In experiments on YInO3 (P63cm), the static permittivity is 10 (hexagonal, 298 K, impedance analysis). When hexagonal yttrium indium oxide in No. 185 is calculated with DFT (r2SCAN), the total (electronic + ionic) dielectric constant is 12.6.
We ran DFT (r2SCAN) on Sr<sub>3</sub>CrO<sub>6</sub> in No. 36 and found that its total (electronic + ionic) dielectric constant is 13.3.
When melilite-type Er<sub>2</sub>Be<sub>2</sub>SiO<sub>7</sub> is calculated with r2SCANh, the total (electronic + ionic) dielectric constant is 10.5.
We ran hybrid DFT (HSE06) on calcium magnesium oxide in No. 115 and found that its total (electronic + ionic) dielectric constant is 6.4.